{"compound": "Pb₂DyTaO₆", "space_group": "Pnma, #62", "method": "r2SCAN", "volume [Å³/atom]": 15.0}